Within r2SCAN, Ca3UZr2N6 (C2/m) is found to have a Ca 3d contribution to N(EF) in states per eV per Ca atom of 0.25, a U 6d contribution to N(EF) in states per eV per U atom of 0.14, a U 5f contribution to N(EF) in states per eV per U atom of 0.83, a Zr 4d contribution to N(EF) in states per eV per Zr atom of 0.53 and a N 2p contribution to N(EF) in states per eV per N atom of 0.037.
cubic Ti6AuSb (Pm-3) was studied in r2SCAN, where its Ti 3d contribution to N(EF) in states per eV per Ti atom equals 0.79, its Au 5d contribution to N(EF) in states per eV per Au atom equals 0.051, its Sb 5s contribution to N(EF) in states per eV per Sb atom equals 0.022 and its Sb 5p contribution to N(EF) in states per eV per Sb atom equals 0.13.
monoclinic Sc4SbAsSe2 (P2/m) was studied in r2SCAN, where its Sc 3d contribution to N(EF) in states per eV per Sc atom equals 0.80, its Sb 5s contribution to N(EF) in states per eV per Sb atom equals 0.003, its Sb 5p contribution to N(EF) in states per eV per Sb atom equals 0.10, its As 4s contribution to N(EF) in states per eV per As atom equals 0.004, its As 4p contribution to N(EF) in states per eV per As atom equals 0.060 and its Se 4p contribution to N(EF) in states per eV per Se atom equals 0.065.
Within r2SCAN, BaMgIrSi (P4/nmm) is found to have a Ba 5d contribution to N(EF) in states per eV per Ba atom of 0.55, an Ir 5d contribution to N(EF) in states per eV per Ir atom of 0.17 and a Si 3p contribution to N(EF) in states per eV per Si atom of 0.16.
tetragonal SrPdAs (I4_1md) was studied in r2SCAN, where its Sr 4d contribution to N(EF) in states per eV per Sr atom equals 0.20, its Pd 4d contribution to N(EF) in states per eV per Pd atom equals 0.33, its As 4s contribution to N(EF) in states per eV per As atom equals 0.017 and its As 4p contribution to N(EF) in states per eV per As atom equals 0.55.
InGaSn (Fmmm) was studied in r2SCAN, where its In 5s contribution to N(EF) in states per eV per In atom equals 0.12, its In 5p contribution to N(EF) in states per eV per In atom equals 0.27, its Ga 4s contribution to N(EF) in states per eV per Ga atom equals 0.12, its Ga 4p contribution to N(EF) in states per eV per Ga atom equals 0.25, its Sn 5s contribution to N(EF) in states per eV per Sn atom equals 0.081 and its Sn 5p contribution to N(EF) in states per eV per Sn atom equals 0.39.
orthorhombic Hf6MnIr5 (Immm) was studied in r2SCAN, where its Hf 5d contribution to N(EF) in states per eV per Hf atom equals 0.48, its Mn 3d contribution to N(EF) in states per eV per Mn atom equals 0.52 and its Ir 5d contribution to N(EF) in states per eV per Ir atom equals 0.68.
Within r2SCAN, orthorhombic Ti3Cu3Ga2 (Pmmm) is found to have a Ti 3d contribution to N(EF) in states per eV per Ti atom of 0.89, a Cu 3d contribution to N(EF) in states per eV per Cu atom of 0.14, a Ga 4s contribution to N(EF) in states per eV per Ga atom of 0.027 and a Ga 4p contribution to N(EF) in states per eV per Ga atom of 0.23.